Computed values

DFT (r2SCAN) gives TaMnPt2 (I4/mmm, #139) a shear modulus of 110 GPa and a Young's modulus of 284 GPa.

DFT (r2SCAN) predicts that Fe2CoGe (Pmmn, #59) has a shear modulus of 59 GPa and a Young's modulus of 157 GPa.

DFT (r2SCAN) predicts that Nb5Pd (Cmmm, #65) has a shear modulus of 61 GPa and a Young's modulus of 166 GPa.

r²SCAN+rVV10 gives calcium monohydride (P4/nmm, #129) a shear modulus of 18 GPa and a Young's modulus of 44 GPa.